ZnMgSi (space group Pnma) by r²SCAN -> optical reflectivity R at 450 nm 67 %, optical reflectivity R at 550 nm 58 %, optical reflectivity R at 633 nm 55 %, optical reflectivity R at 650 nm 55 %
OsKP (space group P4/nmm) by r2SCAN+rVV10 -> 5d-projected local density of states at the Fermi level per eV per osmium atom 0.62, 3p-projected local density of states at the Fermi level per eV per phosphorus atom 0.17
AgPtCa (space group Cmcm) by r²SCAN -> density of states at the Fermi level with spin-orbit coupling 0.31 per eV per atom
Sr2GeSb2 (space group P2_1/c) by r2SCAN+rVV10 -> electron effective mass at 9° from the c axis 0.21 m_0, electron effective mass along b 0.64 m_0, electron mass in a direction 9° away from the perpendicular to the b–c plane 1.3 m_0
Ga4ZnMn5 (space group P4/mmm) by r²SCAN (remark: metallic, and in good metals electrons carry most of the heat) -> K/G 1.59, speed of sound (longitudinal) 4.81 km/s, sound velocity v_T (shear mode) 2.82 km/s, Debye sound velocity v_D 3.12 km/s, Debye characteristic temperature 385 K, κ_min 1.0 W/(m K)
Ta3La2Ge4 (space group P2_1/c) by r²SCAN -> plasma frequency ω_p 2.24 eV, rms band velocity at the Fermi level 2.59 ×10⁵ m/s, ρ_0 × λ 27.6 ×10⁻¹⁶ Ω m², lowest Drude plasma frequency 1.96 eV, maximum plasma frequency 2.45 eV, ρλ product along the best axis 21.8 ×10⁻¹⁶ Ω m²
Zn4SeS3 (space group R3m) by HSE -> theoretical minimum direct energy gap 2.73 eV, theoretical E_g^SOC 2.60 eV, theoretical smallest same-k valence-to-conduction gap with SOC 2.60 eV
Sn2IrNiMg2Li2 (space group P-4m2) by r²SCAN -> plasma frequency ω_p 5.52 eV, rms band velocity at the Fermi level 7.27 ×10⁵ m/s, ρ_0 × λ 12.1 ×10⁻¹⁶ Ω m², lowest Drude plasma frequency 4.87 eV, maximum plasma frequency 5.81 eV, ρλ product along the best axis 10.9 ×10⁻¹⁶ Ω m²
C2H6KO10P2V2 (space group P-1) by r2SCAN+U+rVV10 -> potassium electric field gradient (V_zz) -0.91 ×10²¹ V/m², η_Q(K) 0.85, abs(C_Q) for K 1.33 MHz, highest pure quadrupole resonance frequency of potassium 0.740 MHz
Ga3Au4Sb3 (space group P3m1) by r²SCAN -> V/N 22.1 Å³ per atom
ZrCo2B2 (space group P21/m) by r²SCAN -> unscreened Drude ħω_p 3.28 eV, lowest unscreened intraband plasma energy over electric-field directions 2.27 eV, lowest bulk plasmon energy 19.96 eV, solar absorptance of an opaque sample 42 %, T_lum (film thickness 10 nm) 21 %, width of the hyperbolic region 0.00 eV
ZrCaTlF7 (space group Cmcm) by r2SCAN shifted to the HSE06 gap -> lowest photon energy with direct absorption coefficient α_dir ≥ 1 μm⁻¹ 6.87 eV, theoretical absorption onset relative to the band gap 0.15 eV, lowest photon energy with direct absorption coefficient α_dir ≥ 10 μm⁻¹ 6.97 eV, direct contribution to the absorption coefficient at 589 nm 0.00 per μm, photovoltaic efficiency limit of a 0.5 μm film from direct optical transitions 0.0 %
CsAlW2O8 (cesium aluminum tungstate) (space group P-3m1) by r2SCAN+SOC -> VB spin splitting 0.00 meV, valence-band spin-splitting constant 0.00 eV Å, spin splitting Δ_CB 0.00 meV, conduction-band spin-splitting coefficient α 0.00 eV Å
HoNd2Cs3Te6 (space group C2/m) by r2SCAN+rVV10 (remark: 4f levels left out) -> E_above_hull 3 meV/atom, ρ 5.57 g/cm³, ΔH_f (incl. SOC) -1.659 eV/atom
C14H10Ag2N2O9 (space group C2/c) by r2SCAN+rVV10 -> E_above_hull 392 meV/atom, atomization energy per atom 4.97 eV/atom, ρ 2.54 g/cm³
AgCa2Ge2 (space group C2/m) by r²SCAN -> unscreened Drude ħω_p 3.17 eV, lowest unscreened intraband plasma energy over electric-field directions 2.21 eV, lowest bulk plasmon energy 13.09 eV, solar absorptance of an opaque sample 56 %, T_lum (film thickness 10 nm) 28 %, width of the hyperbolic region 0.11 eV